Calculated properties

MnTa2F12 (P-1, triclinic) was studied in r2SCAN+U+rVV10, where its electrons per atom (filled shells, Mn 3d) equals 5.1, its band centre from the valence band top (filled shells, Mn 3d) equals -1.37 eV, its electrons per atom (filled shells, Ta 5d) equals 2.0, its band centre from the valence band top (filled shells, Ta 5d) equals -5.55 eV, its electrons per atom (filled shells, F 2p) equals 5.5 and its band centre from the valence band top (filled shells, F 2p) equals -4.13 eV.
Y6TeSe2S3 (C2/m, monoclinic) was studied in r²SCAN, where its electrons per atom (filled shells, Y 4d) equals 2.2, its electrons per atom (filled shells, Te 5s) equals 1.6, its band centre from the Fermi level (filled shells, Te 5s) equals -12.83 eV, its electrons per atom (filled shells, Te 5p) equals 4.6, its band centre from the Fermi level (filled shells, Te 5p) equals -4.35 eV and its electrons per atom (filled shells, Se 4p) equals 4.7.
Within r2SCAN+rVV10, C10H15NO2S (P2_1, monoclinic) is found to have an electrons per atom (filled shells, C 2p) of 3.0, a band centre from the valence band top (filled shells, C 2p) of -3.41 eV, an electrons per atom (filled shells, H 1s) of 0.7, a band centre from the valence band top (filled shells, H 1s) of -4.19 eV, an electrons per atom (filled shells, O 2p) of 4.8 and a band centre from the valence band top (filled shells, O 2p) of -2.59 eV.
Within r2SCAN+U, KV4O10 (Cmcm, orthorhombic) is found to have an electrons per atom (filled shells, K 3p) of 6.0, a band centre from the Fermi level (filled shells, K 3p) of -12.87 eV, an electrons per atom (filled shells, V 3d) of 2.9, a band centre from the Fermi level (filled shells, V 3d) of -5.04 eV, an electrons per atom (filled shells, O 2p) of 4.7 and a band centre from the Fermi level (filled shells, O 2p) of -4.35 eV.
La2Ni3Ga (P6_3/mmc, hexagonal) was studied in r²SCAN, where its electrons per atom (filled shells, Ga 4s) equals 1.3, its band centre from the Fermi level (filled shells, Ga 4s) equals -6.47 eV, its electrons per atom (filled shells, Ga 4p) equals 2.3 and its band centre from the Fermi level (filled shells, Ga 4p) equals -2.07 eV.
Sc2NbRu5Si2 (P4/mbm) was studied in r²SCAN, where its electrons per atom (filled shells, Si 3p) equals 2.7 and its band centre from the Fermi level (filled shells, Si 3p) equals -4.26 eV.
SrZn3Ge2 (C2/m, monoclinic) was studied in r²SCAN, where its electrons per atom (filled shells, Zn 3d) equals 10, its band centre from the Fermi level (filled shells, Zn 3d) equals -7.99 eV, its electrons per atom (filled shells, Ge 4s) equals 1.7, its band centre from the Fermi level (filled shells, Ge 4s) equals -8.94 eV, its electrons per atom (filled shells, Ge 4p) equals 4.0 and its band centre from the Fermi level (filled shells, Ge 4p) equals -3.16 eV.
Within r²SCAN, BaSrLa4O8 (Pmc2_1, orthorhombic) is found to have an electrons per atom (filled shells, Ba 5p) of 5.9, a band centre from the valence band top (filled shells, Ba 5p) of -10.90 eV, an electrons per atom (filled shells, La 5d) of 1.2, a band centre from the valence band top (filled shells, La 5d) of -1.71 eV, an electrons per atom (filled shells, La 4f) of 0.2 and a band centre from the valence band top (filled shells, La 4f) of -0.85 eV.